rhombohedral barium titanate (space group #160), Er atom occupying a Ba lattice site (Er$_{Ba}$) | r2SCAN | non-4f unpaired-electron count for net charge +1: 0.0 | non-4f unpaired-electron count for net charge 0: 1